First-principles data

crystal & space group & system & functional & remark & result \\
\hline
ZnInGaO$_4$ & R3m & K interstitial defect & DD-RSH-CAM + a hydrogenic model with r2SCAN's band mass & a lower state may be missing; the host's gap may be too wide; this method missed its lab check & (+1/0) defect level above the top of the valence band 4.44 eV; (+1/0) defect level below the bottom of the conduction band 0.03 eV \\
Mo_i in amorphous Al$_2$O$_3$ & - & averaged over the lowest-energy site in each cell & HSE06 on r2SCAN geometries & not checked against measurements; a learned potential made the glass & (+4/+3) defect level above the top of the valence band 1.82 eV; (+3/+2) defect level above the top of the valence band 3.51 eV; (+2/0) defect level above the top of the valence band 4.11 eV \\
monoclinic HfO$_2$ & - & Hf self-interstitial, total magnetization (μB): 1 for q = +1, 0 for q = 0, metastable minimum for q = 0 & HISS & this method missed its lab check & (+1/0) defect level above the top of the valence band 5.69 eV; (+1/0) defect level below the bottom of the conduction band 0.88 eV \\
HfZrO$_4$ & P2$_1$ & Bi replacing Zr, ordered phase of the alloy & r2SCAN with HSE06 band edges & spin-orbit coupling matters here, and is left out; the host's gap may be too narrow; this method missed its lab check & (+1/-1) defect level above the top of the valence band 1.92 eV; (+1/-1) defect level below the bottom of the conduction band 3.79 eV \\
tungstenite (WS$_2$) & P6$_3$/mmc & Rh replacing W & HSE06 hybrid DFT & less sure for a partly filled d or f shell; a charge may not be stable & (+1/0) defect level above the top of the valence band 0.02 eV; (+1/0) defect level below the bottom of the conduction band 1.57 eV \\
3C-SiC & F-43m & Pd on C's site & HSE06 hybrid DFT & less sure for a partly filled d or f shell & (+2/+1) defect level above the top of the valence band 1.67 eV; (+2/+1) defect level below the bottom of the conduction band 0.56 eV; (+1/0) defect level above the top of the valence band 2.01 eV; (+1/0) defect level below the bottom of the conduction band 0.22 eV \\
O_i in a-In-Zn-O (In:Zn = 1:1) & - & at a site where it rests at charge 0 as a peroxide ion, with O bonded to In at 2.19 Å, In at 2.23 Å, In at 2.30 Å, and O bonded to Zn at 1.99 Å, In at 2.27 Å & r2SCAN meta-GGA & a learned potential made the glass; not checked against measurements, and a related check on crystals missed; one site in one model; includes a lasting rearrangement of the glass & (0/-2) defect level above the top of the valence band 0.23 eV \\
C & Fd-3m & Nb on C's site & G0W0@r2SCAN + r2SCAN relaxation energies & less sure for a partly filled d or f shell; the host's gap may be too narrow; not converged with the cell's size; not checked against measurements & (+1/0) defect level above the top of the valence band 2.74 eV \\
interstitial hydrogen within the layer of free-standing single-layer 2H-WSe$_2$ & - & - & rev-vdW-DF2 & such values missed their lab check & (+1/0) defect level above the top of the valence band 1.03 eV; (+1/0) defect level below the bottom of the conduction band 0.56 eV; ε(+1/0) vs. vacuum -4.28 eV; (0/-1) defect level above the top of the valence band 1.80 eV; (0/-1) defect level below the bottom of the conduction band -0.21 eV; ε(0/-1) vs. vacuum -3.51 eV \\
alpha-quartz SiO2 & P3221 & Pb on Si's site, net spin 1 μB at charge -1 and 0 μB at charge -2 & HISS & this method missed its lab check & (-1/-2) defect level above the top of the valence band 5.70 eV; (-1/-2) defect level below the bottom of the conduction band 3.27 eV \\
wurtzite CdS & - & C replacing Cd & r2SCAN+rVV10 with HSE06 band edges & - & (+2/+1) defect level above the top of the valence band 0.94 eV; (+2/+1) defect level below the bottom of the conduction band 1.29 eV; (+1/0) defect level above the top of the valence band 2.00 eV; (+1/0) defect level below the bottom of the conduction band 0.23 eV \\
3R-MoS$_2$ & - & Fe replacing Mo & DD-RSH-CAM & less sure for a partly filled d or f shell; this method missed its lab check & (0/-1) defect level above the top of the valence band 0.40 eV; (0/-1) defect level below the bottom of the conduction band 0.98 eV; (-1/-2) defect level above the top of the valence band 0.91 eV; (-1/-2) defect level below the bottom of the conduction band 0.47 eV \\
romarchite (SnO) & - & Er replacing Sn & DD-RSH-CAM + a hydrogenic model with r2SCAN's band mass & an unsure finite-size correction; the host's gap may be too wide; this method missed its lab check; 4f levels left out & (+1/0) defect level above the top of the valence band 0.49 eV; (+1/0) defect level below the bottom of the conduction band 0.01 eV \\
zinc-blende GeSi & - & Sr replacing Ge & r2SCAN with HSE06 band edges & a charge may not be stable; not converged with the cell's size & (-1/-2) defect level above the top of the valence band 0.90 eV; (-1/-2) defect level below the bottom of the conduction band 0.19 eV \\
GeSi3 & P-4m2 & Cr on Ge's site, an ordered alloy & r2SCAN with HSE06 band edges & less sure for a partly filled d or f shell; a charge may not be stable; this method missed its lab check & (0/-1) defect level above the top of the valence band 0.85 eV; (0/-1) defect level below the bottom of the conduction band 0.08 eV \\
ScAl$_7$N$_8$ & Cm & Fe replacing Al, ordered compound, not a random alloy, Wyckoff site 2a, 4 × N at d$_{avg}$ = 1.91 Å & HSE06 hybrid DFT & less sure for a partly filled d or f shell; the host's gap may be too narrow; this method missed its lab check & (+1/0) defect level above the top of the valence band 0.57 eV; (+1/0) defect level below the bottom of the conduction band 4.81 eV; (0/-1) defect level above the top of the valence band 3.19 eV; (0/-1) defect level below the bottom of the conduction band 2.18 eV \\